Q: What does PBEsol give for Nb4Ag (I4/m)?
A: The elastic tensor component C33 is 231.6 GPa, the elastic tensor component C44 is 57.00 GPa, the ν_H is 0.355, the isotropic aggregate V_P is 5.107 km/s, the polycrystalline transverse sound velocity is 2.418 km/s and the elastic Debye temperature θ_D is 311.6 K.